a perfect crystal of L12 Al3Sc, pulled normal to (111) at 0 K with the lateral lattice held and no shear, in its smallest cell, which allows no slip, tension positive / DFT-PBEsol / axial stress at an applied strain of 0% 0.0 GPa / axial stress at an applied strain of 3% 5.0 GPa / axial stress at an applied strain of 6% 9.0 GPa / axial stress at an applied strain of 9% 11.8 GPa / axial stress at an applied strain of 12% 13.6 GPa / axial stress at an applied strain of 15% 15.0 GPa